{"compound": "HfTe2", "space_group": "P-3m1", "method": "DFT-LDA", "density of states within about 0.2 eV of the Fermi level [states/eV per atom]": 0.304, "mean Fermi velocity [10⁵ m/s]": 5.513}
{"compound": "GeSc₂Se₂Te₂", "space_group": "Pmm2, #25", "system": "+1.5% (010) biaxial strain, out-of-plane dimension fixed", "method": "SevenNet-0 (machine-learned potential)", "energy relative to the unstrained cell [meV/atom]": 3.822, "mean in-plane stress, positive in tension [GPa]": 1.403}
{"compound": "PbZnTe₂", "space_group": "R3̄m, #166", "method": "MACE-MPA-0 (machine-learned potential)", "remark": "without LO-TO splitting", "highest zone-center phonon frequency [cm⁻¹]": 112}
{"compound": "NbRu2Ti", "space_group": "Fm-3m", "method": "DFT-LDA", "remark": "without LO-TO splitting", "highest zone-center phonon frequency [cm⁻¹]": 226}
{"compound": "Tl₂BrCl", "space_group": "P4/mmm, #123", "method": "GGA-PBEsol", "remark": "without LO-TO splitting", "highest zone-center phonon frequency [cm⁻¹]": 77}
{"compound": "cubic K3Bi", "space_group": "Fm-3m", "method": "B3LYP", "theoretical band gap [eV]": 1.2}
{"compound": "CaZn₂P₂", "space_group": "P3̄m1, #164", "system": "(112̄0) biaxial strain, ε = -1.5%", "method": "HSE06@PBE", "theoretical smallest direct gap [eV]": 1.850}
{"compound": "FeSi-type OsSi", "method": "r²SCAN", "remark": "without LO-TO splitting", "highest zone-center phonon frequency [cm⁻¹]": 481}